Calculations on Sn2MnTe4 (space group C2/m) (spins parallel) with SOGGA yield a DOS near EF (about ±0.4 eV) of 0.473 states/eV per atom, a spin polarization near the Fermi level of 10.32 % and a maximum local spin moment of 3.526 μB.